First-principles data

Task: estimate the r2SCAN result for an As vacancy near the interface of Al2O3 on cation-terminated In0.5Ga0.5As(001) (4.9 Å into the In0.5Ga0.5As from interface 1, the upper cation-terminated (001) face of In0.5Ga0.5As against Al2O3, at a site bonded to 2 Ga + 2 In) (remark: one site in one model; one charge is only metastable; includes a wider rearrangement of the stack; the same calculation in HSE06 missed its lab check).
Answer: thermodynamic charge-state transition energy (+1/-1) from the valence band top of In0.5Ga0.5As 0.50 eV and thermodynamic charge-state transition energy (-1/-2) from the valence band top of In0.5Ga0.5As 0.88 eV